DFT results

In8AuAg3 [Ibam] was studied in PBEsol, where its calculated electronic band gap equals 0.00 eV.
Within PBEsol, MnMgSe2 [P-4m2] (+2% (001) biaxial strain) is found to have a length of lattice vector a of 4.249 Å, a unit-cell parameter c of 5.645 Å, a density ρ of 3.865 g/cm3, a ⟨dNN⟩ of 2.537 Å, a shortest Mn nearest-neighbour distance of 2.523 Å and a largest Mn–ligand distance in the first coordination shell of 2.523 Å.
Within TM, Pd3Cr [I4/mmm] (under 2.5 GPa pressure) is found to have a volume per atom of 14.2 Å3/atom.
Within PBEsol+U, Bi3AuO6 [P2/m] is found to have a calculated electronic band gap of 1.09 eV.
Within TPSS, Al5Ni4Ti [P4/mmm] (+2% (001) biaxial strain) is found to have a volume per atom of 12.9 Å3/atom.
C3H3BrN2O3 [P21/m] (at 4 GPa) was studied in CAM-B3LYP, where its calculated electronic band gap equals 6.89 eV.
TcZnPb2O6 [I4/m] was studied in WC (remark: doubtful: a missing or small moment may come from starting with too little spin, or none), where its electronic DOS in a window of about ±0.2 eV centered on the Fermi energy equals 0.441 states/eV per atom.
TaMoRu2Ni2Si6 [Cm] (+3% uniaxial strain along [001], other dimensions held) was studied in PET-OMAD-S (machine-learned potential), where its E(ε) − E(0) equals 8.901 meV atom⁻¹ and its uniaxial stress (tension positive) equals 6.378 GPa.